First-principles data

a free-standing (112) slab of tetragonal (P42/nmc) Hf₀.₅Zr₀.₅O₂ with 8 cation layers (indexed using lattice parameters 3.6, 3.6 and 5.2 Å, alternating planes of hafnium and zirconium, uptake of 3 HCl per 37 Å² cell on each face) was studied in r2SCAN+rVV10 (remark: not checked against measurements; it may have no barrier to the lower form; sensitive to the arrangement of H; only metastable), where its mean bond length of Cl bound to 1 cation (at the face with the higher vacuum level) equals 2.63 Å, its mean Bader charge of Cl bound to 1 cation (at the face with the higher vacuum level) equals -0.67 e, its mean cation–Cl bond length for 3-coordinate Cl on the higher-vacuum-level side equals 2.73 Å, its mean QTAIM charge of Cl coordinated by 3 cations at the surface with the higher vacuum level equals -0.69 e, its mean cation–O bond length for 3-coordinate O on the higher-vacuum-level side equals 2.06 Å and its mean QTAIM charge of O coordinated by 3 cations at the surface with the higher vacuum level equals -1.29 e.